We ran DFT-LDA on Sr/Sn co-substituted wurtzite GaN with cation-site fractions of 8.33% Sr and 8.33% Sn (0 GPa, Ga40Sr4Sn4N48 quasirandom supercell, single configuration) (remark: not checked against measurements) and found that its k_t² is 1.9 %.

We ran r2SCAN+rVV10 on wz-ZnO with a cation-site Cd concentration of 8.33% ((0001) film, in-plane biaxial strain -2%, a single quasi-random Zn44Cd4O48 configuration) (remark: not checked against measurements) and found that its k_t² is 5.7 %.

We ran HSE on wz-GaN with a cation-site Fe concentration of 16.7% (0 GPa, Ga40Fe8N48 quasirandom supercell, single configuration) (remark: not checked against measurements; an electronic state is unsure) and found that its k_t² is 1.6 %.

We ran r2SCAN+rVV10 on Ca/Si co-substituted wurtzite GaN with cation-site fractions of 16.7% Ca and 16.7% Si ((0001) film, in-plane biaxial strain 0%, a single quasi-random Ga32Ca8Si8N48 configuration) (remark: not checked against measurements) and found that its k_t² is 1.8 %.